Computed values

1. aqueous-phase hydrolysis of the Ge-O linkage by water in the Ge(OH)3-OGe(OH)3 cluster representing GeO2, 4 further explicit waters, in pure water, associative path: ωB97M-V/SMD//B3LYP-D4 (remark: this method missed its lab check) gas-phase electronic part of the Gibbs energy barrier at 25 °C -51.4 kJ/mol, continuum solvation part of the Gibbs energy barrier at 25 °C 14.1 kJ/mol, zero-point part of the Gibbs energy barrier at 25 °C 22.7 kJ/mol, thermal enthalpy part of the Gibbs energy barrier at 25 °C -10.7 kJ/mol, entropic (-TΔS) part of the Gibbs energy barrier at 25 °C 76.9 kJ/mol
2. the aqueous cleavage of the Si-Si bond of SiH(SiH3)F-SiH3 (a cluster model of silicon) by acid hydrolysis with H3O⁺, 3 further explicit waters, etchant at 1 mol/L, associative path: ωB97M-V/SMD//B3LYP-D4 (remark: this method missed its lab check; probably too high, as the hydronium must stay beside the bond) gas-phase electronic part of the Gibbs energy barrier at 25 °C 213.7 kJ/mol, continuum solvation part of the Gibbs energy barrier at 25 °C -126.3 kJ/mol, zero-point part of the Gibbs energy barrier at 25 °C 9.8 kJ/mol, thermal enthalpy part of the Gibbs energy barrier at 25 °C -6.8 kJ/mol, entropic (-TΔS) part of the Gibbs energy barrier at 25 °C 67.3 kJ/mol
3. aqueous cleavage of the Ti-N bond of Ti(NH2)3-NHTi(NH2)3 (a cluster model of a nitrogen-rich nitride of Ti) by HCl, 3 further explicit waters, etchant at 1 mol/L, its parts already together, direct path with no adduct: ωB97M-V/SMD//B3LYP-D4 (remark: this method missed its lab check; the metal has fewer neighbors than in many solids, so may react far more easily than its film; the metal may hold too few waters; ωB97M-V's barriers on metals are below measured ones; forms with a further bridge, which can be much lower, were left out) gas-phase electronic part of the Gibbs energy barrier at 25 °C 35.6 kJ/mol, continuum solvation part of the Gibbs energy barrier at 25 °C 38.0 kJ/mol, zero-point part of the Gibbs energy barrier at 25 °C -3.5 kJ/mol, thermal enthalpy part of the Gibbs energy barrier at 25 °C -1.8 kJ/mol, entropic (-TΔS) part of the Gibbs energy barrier at 25 °C 3.2 kJ/mol
4. Ta-O bond breaking by HF(aq) in Ta2O5 modeled as a TaO(OH)2-OTaO(OH)2 cluster, 1 further explicit water, etchant at 1 mol/L, a path on which the metal first binds the new group: ωB97M-V/SMD//B3LYP-D4 (remark: this method missed its lab check; the metal has fewer neighbors than in many solids, so may react far more easily than its film; the metal may hold too few waters; ωB97M-V's barriers on metals are below measured ones; forms with a further bridge, which can be much lower, were left out) gas-phase electronic part of the Gibbs energy barrier at 25 °C 39.3 kJ/mol, continuum solvation part of the Gibbs energy barrier at 25 °C 25.2 kJ/mol, zero-point part of the Gibbs energy barrier at 25 °C -5.7 kJ/mol, thermal enthalpy part of the Gibbs energy barrier at 25 °C -1.1 kJ/mol, entropic (-TΔS) part of the Gibbs energy barrier at 25 °C 0.6 kJ/mol
5. aqueous oxidation of the Si-P bond of SiH2(OH)-PH2 (a cluster model of phosphorus-doped silicon) by ClO⁻, 3 further explicit waters, etchant at 1 mol/L, multistep oxidation: ωB97M-V/SMD//B3LYP-D4 (remark: this method missed its lab check; only the oxidant's O transfer was searched, and its Cl transfer may be much faster) gas-phase electronic part of the Gibbs energy barrier at 25 °C -80.6 kJ/mol, continuum solvation part of the Gibbs energy barrier at 25 °C 62.2 kJ/mol, zero-point part of the Gibbs energy barrier at 25 °C 11.9 kJ/mol, thermal enthalpy part of the Gibbs energy barrier at 25 °C -2.9 kJ/mol, entropic (-TΔS) part of the Gibbs energy barrier at 25 °C 57.3 kJ/mol
6. the aqueous cleavage of the In-As bond of In(OH)2(H2O)-AsH2 (a cluster model of InAs) by water, 6 further explicit waters, in pure water, hydrolysis: ωB97M-V/SMD//B3LYP-D4 (remark: this method missed its lab check; the metal has fewer neighbors than in many solids, so may react far more easily than its film; the metal may hold too few waters; ωB97M-V's barriers on metals are below measured ones) gas-phase electronic part of the Gibbs energy barrier at 25 °C 204.3 kJ/mol, continuum solvation part of the Gibbs energy barrier at 25 °C -89.0 kJ/mol, zero-point part of the Gibbs energy barrier at 25 °C -13.7 kJ/mol, thermal enthalpy part of the Gibbs energy barrier at 25 °C -3.5 kJ/mol, entropic (-TΔS) part of the Gibbs energy barrier at 25 °C 7.0 kJ/mol
7. aqueous cleavage of the Ge-Ge bond of Ge(OH)-Ge at a corner of a ten-atom cage cut from germanium and capped with H, as on a (111) face (a cluster model of germanium) by HF, 3 further explicit waters, etchant at 1 mol/L, associative path: ωB97M-V/SMD//B3LYP-D4 (remark: this method missed its lab check; rough, as its top isn't a saddle; ωB97M-V's barriers for Ge and SiGe are far above those from measured etch rates) gas-phase electronic part of the Gibbs energy barrier at 25 °C 87.5 kJ/mol, continuum solvation part of the Gibbs energy barrier at 25 °C -9.6 kJ/mol, zero-point part of the Gibbs energy barrier at 25 °C 0.4 kJ/mol, thermal enthalpy part of the Gibbs energy barrier at 25 °C 1.9 kJ/mol, entropic (-TΔS) part of the Gibbs energy barrier at 25 °C 49.8 kJ/mol
8. aqueous-phase hydrolysis of the Si-O linkage by water in the Si(OH)2F-OSi(OH)3 cluster representing SiO2, 4 further explicit waters, in pure water, associative path: ωB97M-V/SMD//B3LYP-D4 (remark: this method missed its lab check) gas-phase electronic part of the Gibbs energy barrier at 25 °C -34.3 kJ/mol, continuum solvation part of the Gibbs energy barrier at 25 °C 7.8 kJ/mol, zero-point part of the Gibbs energy barrier at 25 °C 13.2 kJ/mol, thermal enthalpy part of the Gibbs energy barrier at 25 °C -9.9 kJ/mol, entropic (-TΔS) part of the Gibbs energy barrier at 25 °C 73.4 kJ/mol
9. acid hydrolysis of the Si–O bond in SiF3-OTi(OH)3 (titanium silicate cluster model) with H3O⁺ in aqueous solution, 3 further explicit waters, etchant at 1 mol/L, associative path: ωB97M-V/SMD//B3LYP-D4 (remark: this method missed its lab check; the metal has fewer neighbors than in many solids, so may react far more easily than its film; the metal may hold too few waters; forms with a further bridge, which can be much lower, were left out) gas-phase electronic part of the Gibbs energy barrier at 25 °C 110.7 kJ/mol, continuum solvation part of the Gibbs energy barrier at 25 °C -66.4 kJ/mol, zero-point part of the Gibbs energy barrier at 25 °C -5.3 kJ/mol, thermal enthalpy part of the Gibbs energy barrier at 25 °C 0.4 kJ/mol, entropic (-TΔS) part of the Gibbs energy barrier at 25 °C -2.6 kJ/mol
10. Hf-O bond breaking by HF(aq) in HfO2 modeled as a HfF3-OHf(OH)3 cluster, 3 further explicit waters, etchant at 1 mol/L, a path on which the metal first binds the new group: ωB97M-V/SMD//B3LYP-D4 (remark: this method missed its lab check; the metal has fewer neighbors than in many solids, so may react far more easily than its film; the metal may hold too few waters; ωB97M-V's barriers on metals are below measured ones; forms with a further bridge, which can be much lower, were left out) gas-phase electronic part of the Gibbs energy barrier at 25 °C 73.5 kJ/mol, continuum solvation part of the Gibbs energy barrier at 25 °C -5.9 kJ/mol, zero-point part of the Gibbs energy barrier at 25 °C -2.8 kJ/mol, thermal enthalpy part of the Gibbs energy barrier at 25 °C -1.3 kJ/mol, entropic (-TΔS) part of the Gibbs energy barrier at 25 °C 2.1 kJ/mol
11. oxidation of the SiGe model compound GeH(SiH3)2–H at the Ge–H bond with ClO⁻ in aqueous solution, 3 further explicit waters, etchant at 1 mol/L, one-step oxidation: ωB97M-V/SMD//B3LYP-D4 (remark: this method missed its lab check; B3LYP-D4 and ωB97M-V disagree, so the saddle may be misplaced; only the oxidant's O transfer was searched, and its Cl transfer may be much faster; ωB97M-V's barriers for Ge and SiGe are far above those from measured etch rates) gas-phase electronic part of the Gibbs energy barrier at 25 °C 53.8 kJ/mol, continuum solvation part of the Gibbs energy barrier at 25 °C 17.5 kJ/mol, zero-point part of the Gibbs energy barrier at 25 °C 1.8 kJ/mol, thermal enthalpy part of the Gibbs energy barrier at 25 °C -1.3 kJ/mol, entropic (-TΔS) part of the Gibbs energy barrier at 25 °C 57.7 kJ/mol
12. aqueous scission of the Si-Si bond in Si(OH)2-Si by F⁻ together with NH4⁺ on the edge of a 10-atom silicon cage terminated with H, a cluster model of Si (100), 3 further explicit waters, etchant at 1 mol/L, its parts already together, associative path: ωB97M-V/SMD//B3LYP-D4 (remark: this method missed its lab check) gas-phase electronic part of the Gibbs energy barrier at 25 °C -45.0 kJ/mol, continuum solvation part of the Gibbs energy barrier at 25 °C 8.7 kJ/mol, zero-point part of the Gibbs energy barrier at 25 °C 11.0 kJ/mol, thermal enthalpy part of the Gibbs energy barrier at 25 °C -0.6 kJ/mol, entropic (-TΔS) part of the Gibbs energy barrier at 25 °C 59.1 kJ/mol
13. the aqueous cleavage of the Ga-O bond of Ga(OH)2(H2O)-OSi(OH)3 (a cluster model of a silicate of Ga) by H3PO4, 3 further explicit waters, etchant at 1 mol/L, a path on which the metal first binds the new group: ωB97M-V/SMD//B3LYP-D4 (remark: this method missed its lab check; the metal has fewer neighbors than in many solids, so may react far more easily than its film; the metal may hold too few waters; ωB97M-V's barriers on metals are below measured ones; forms with a further bridge, which can be much lower, were left out) gas-phase electronic part of the Gibbs energy barrier at 25 °C -71.5 kJ/mol, continuum solvation part of the Gibbs energy barrier at 25 °C 112.4 kJ/mol, zero-point part of the Gibbs energy barrier at 25 °C -9.9 kJ/mol, thermal enthalpy part of the Gibbs energy barrier at 25 °C -1.2 kJ/mol, entropic (-TΔS) part of the Gibbs energy barrier at 25 °C 0.8 kJ/mol
14. aqueous-phase rupture of the Ge–Si linkage in GeH2(OH)-SiH3, a cluster mimicking SiGe, by HF2⁻ in the presence of NH4⁺, 3 further explicit waters, etchant at 1 mol/L, its parts already together, direct path with no adduct: ωB97M-V/SMD//B3LYP-D4 (remark: this method missed its lab check; ωB97M-V's barriers for Ge and SiGe are far above those from measured etch rates) gas-phase electronic part of the Gibbs energy barrier at 25 °C 81.2 kJ/mol, continuum solvation part of the Gibbs energy barrier at 25 °C 14.6 kJ/mol, zero-point part of the Gibbs energy barrier at 25 °C 3.4 kJ/mol, thermal enthalpy part of the Gibbs energy barrier at 25 °C 0.2 kJ/mol, entropic (-TΔS) part of the Gibbs energy barrier at 25 °C 51.1 kJ/mol
15. aqueous-phase hydrolysis of the Mo-O linkage by water in the MoO2(OH)-OMoO2OH cluster representing MoO3, 6 further explicit waters, in pure water, hydrolysis: ωB97M-V/SMD//B3LYP-D4 (remark: this method missed its lab check; the metal has fewer neighbors than in many solids, so may react far more easily than its film; the metal may hold too few waters; ωB97M-V's barriers on metals are below measured ones; forms with a further bridge, which can be much lower, were left out) gas-phase electronic part of the Gibbs energy barrier at 25 °C 22.4 kJ/mol, continuum solvation part of the Gibbs energy barrier at 25 °C 23.3 kJ/mol, zero-point part of the Gibbs energy barrier at 25 °C -2.3 kJ/mol, thermal enthalpy part of the Gibbs energy barrier at 25 °C -3.5 kJ/mol, entropic (-TΔS) part of the Gibbs energy barrier at 25 °C 9.0 kJ/mol